Simulation summary

| formula | space group | measured | theory | calculated energy band gap [eV] |
|---|---|---|---|---|
| chalcopyrite CuInS2 | I-42d | band gap = 1.5 eV (chalcopyrite) | N12-SX | 1.37 |